## H-saturated Si(100)-(2×1) dimer surface, one H per dimer atom, reaction Si-H* + SiMe3Cl → Si-Cl* + SiHMe3 (ligand's swap with surface hydrogen), surface supercell of 1.18 nm²
ωB97M-V//r²SCAN+rVV10 results
remark: not checked against measurements
E_ads of the unreacted molecule (negative = bound): -0.39 eV
E_rxn (separated products vs. separated reactants): 0.22 eV
ΔE_rxn from the separated reactants to the adsorbed products, prior to desorption: -0.14 eV
ΔE_des of the gaseous product: 0.36 eV

## α-quartz SiO2(0001) with 9.7 F per nm², etch step (*O)2SiF2 + CF4(g) → (*O)SiF3 + *OCF3 (CF4 breaking the Si-O back bond), 1.44 nm² cell
HSE06-D3(BJ)//r²SCAN+rVV10 with a ωB97M-V cluster correction results
remark: not checked against measurements
adsorption energy ΔE_ads of the unreacted species (more negative = more strongly bound): -0.14 eV
ΔE_rxn from isolated reactants to product: 1.64 eV

## otherwise H-terminated Si(001)-(2×1), reaction SiH2Cl2(g) → SiH2Cl* + Cl* (dissociative adsorption) at neighbouring atoms of two dimers in one row (bare Ge and bare Ge), surface supercell of 2.36 nm²
RPBE//r²SCAN+rVV10 results
remark: not checked against measurements
E_ads of the unreacted molecule (negative = bound): 0.04 eV
energy of reaction, from isolated reactants to product: -1.06 eV